Simulation summary

With PET-OMat-S (machine-learned potential), we obtain for In₂Ga₂Al₂PN₅ (C2) a G_VRH of 70.80 GPa, an E_VRH of 180.3 GPa, a highest zone-center phonon frequency of the computed cell of 658.4 cm⁻¹, an E_mix (ref. InGaAlN₃ and InGaAlP₃, both Pmm2) of 105.4 meV atom⁻¹, a polycrystalline Poisson's ratio ν (Hill average) of 0.274 and a Vickers hardness HV from an empirical formula of 10.69 GPa.

With MACE-MPA-0 (machine-learned potential), we obtain for Cr₂Ag₂SbS₆ (C2/m) a G_VRH of 15.80 GPa, an E_VRH of 43.07 GPa, a polycrystalline Poisson's ratio ν (Hill average) of 0.363, an aggregate compressional wave velocity VP of 4.175 km/s, a polycrystalline shear wave velocity of 1.937 km/s and a Debye temperature from elastic constants of 229.3 K.

With rVV10, we obtain for Bi₅SbSe₃Te₆ (Cm) a G_VRH of 18.27 GPa, an E_VRH of 46.17 GPa and a polycrystalline Poisson's ratio ν (Hill average) of 0.264.

With PET-OMat-S (machine-learned potential), we obtain for TiTaW₂ (Imm2) a G_VRH of 61.98 GPa, an E_VRH of 169.0 GPa, a polycrystalline Poisson's ratio ν (Hill average) of 0.363, an aggregate compressional wave velocity VP of 4.411 km/s, a polycrystalline shear wave velocity of 2.045 km/s and a Debye temperature from elastic constants of 268.2 K.

Calculations on NaZn₂InS₄ (Cm) with MACE-MPA-0 (machine-learned potential) yield a G_VRH of 14.95 GPa, an E_VRH of 40.27 GPa, a highest zone-center phonon frequency of the computed cell of 323.6 cm⁻¹, a polycrystalline Poisson's ratio ν (Hill average) of 0.347, an aggregate compressional wave velocity VP of 4.249 km/s and a polycrystalline shear wave velocity of 2.059 km/s.

With SevenNet-l3i5 (machine-learned potential), we obtain for Rh₃Ni₄ (I4/mmm) a G_VRH of 82.32 GPa, an E_VRH of 221.9 GPa, an elastic tensor component C11 of 377.3 GPa, an elastic tensor component C12 of 137.3 GPa, an elastic tensor component C13 of 221.3 GPa and an elastic tensor component C33 of 276.1 GPa.

Calculations on ScPbIO6 (P312) with MACE-MPA-0 (machine-learned potential) yield a G_VRH of 37.84 GPa, an E_VRH of 98.54 GPa, an elastic tensor component C11 of 164.5 GPa, an elastic tensor component C12 of 87.67 GPa, an elastic tensor component C13 of 42.94 GPa and an elastic tensor component C33 of 106.5 GPa.

Calculations on Rb4KF5 (I4/mmm) with SevenNet-l3i5+D3(BJ) (machine-learned potential) yield a G_VRH of 14.69 GPa, an E_VRH of 37.26 GPa, an elastic tensor component C11 of 45.16 GPa, an elastic tensor component C12 of 24.26 GPa, an elastic tensor component C13 of 10.77 GPa and an elastic tensor component C33 of 58.67 GPa.

With GGA-PBEsol, we obtain for RbNaCd₂Bi₂ (P4mm) a G_VRH of 7.18 GPa, an E_VRH of 18.89 GPa, an elastic tensor component C11 of 42.62 GPa, an elastic tensor component C12 of 13.92 GPa, an elastic tensor component C13 of 10.75 GPa and an elastic tensor component C33 of 16.24 GPa.

Calculations on MgZnGeSi2O8 (Cm) with SevenNet-l3i5 (machine-learned potential) yield a G_VRH of 56.87 GPa, an E_VRH of 142.4 GPa, a highest zone-center phonon frequency of the computed cell of 989.5 cm⁻¹, an E_mix (ref. Zn₂GeSi₂O₈ and Mg₂GeSi₂O₈, both C2/m) of 1.326 meV atom⁻¹, a polycrystalline Poisson's ratio ν (Hill average) of 0.252 and an aggregate compressional wave velocity VP of 6.560 km/s.

With MACE-MPA-0 (machine-learned potential), we obtain for CrRu₂ (Pnma) a G_VRH of 97.21 GPa, an E_VRH of 261.7 GPa, a polycrystalline Poisson's ratio ν (Hill average) of 0.346, an aggregate compressional wave velocity VP of 6.255 km/s, a polycrystalline shear wave velocity of 3.034 km/s and a Debye temperature from elastic constants of 428.2 K.

Calculations on K2CdSnS4 (I-42m) with SevenNet-l3i5 (machine-learned potential) yield a G_VRH of 9.05 GPa, an E_VRH of 23.63 GPa, an elastic tensor component C11 of 32.65 GPa, an elastic tensor component C12 of 11.85 GPa, an elastic tensor component C13 of 7.20 GPa and an elastic tensor component C33 of 71.85 GPa.

Calculations on Y₄P₃Bi (Pm3̄m) with PET-OMat-S (machine-learned potential) yield a G_VRH of 46.76 GPa, an E_VRH of 115.0 GPa, an elastic tensor component C11 of 169.2 GPa, an elastic tensor component C12 of 21.50 GPa, an elastic tensor component C44 of 34.13 GPa and a highest zone-center phonon frequency of the computed cell of 224.4 cm⁻¹.

Calculations on Hf₃Zr₅N₈ (P3m1) with PET-MAD-S 1.6 (machine-learned potential) yield a G_VRH of 170.9 GPa, an E_VRH of 411.0 GPa, an elastic tensor component C11 of 468.7 GPa, an elastic tensor component C12 of 95.73 GPa, an elastic tensor component C13 of 106.0 GPa and an elastic tensor component C33 of 519.3 GPa.

As measured, MgFeAlO4 (spinel, Fd-3m) has a Debye temperature of 500 K. Calculations on MgFeAlO₄ (Imma) with PET-OMat-S (machine-learned potential) (remark: not the ground state) yield a G_VRH of 97.67 GPa, an E_VRH of 247.2 GPa, a polycrystalline Poisson's ratio ν (Hill average) of 0.265, an aggregate compressional wave velocity VP of 8.778 km/s, a polycrystalline shear wave velocity of 4.960 km/s and a Debye temperature from elastic constants of 756.7 K.

Calculations on NiCu₂Al (I4/mmm) with MACE-MPA-0 (machine-learned potential) yield a G_VRH of 48.49 GPa, an E_VRH of 130.5 GPa, an elastic tensor component C11 of 169.8 GPa, an elastic tensor component C12 of 152.8 GPa, an elastic tensor component C13 of 112.0 GPa and an elastic tensor component C33 of 179.8 GPa.